formula	system	method	remark	⁶⁷Zn NQCC (C_Q) [MHz]
a-InGaZnO4	Zn atom (bonded to 4 O; 3.19 Å from the defect) at an O vacancy (charge +2; the missing O was bonded to 1 In, 1 Ga and 1 Zn; nearest metals Zn at 2.3 Å, In at 2.6 Å, Ga at 2.7 Å, Zn at 3.2 Å and In at 3.4 Å)	HSE06 on r²SCAN geometries	such values missed their lab check; a learned potential made the glass; the sign means little, as η is near 1	-24.2